compound; space group; case; functional; net magnetic moment [μB per atom]
Fe3In; P63/mmc, hexagonal; -; SOGGA; 1.7
NbRhCoGa; F-43m, cubic; (110) face, film thickness 6.4 Å; HSE; 0.2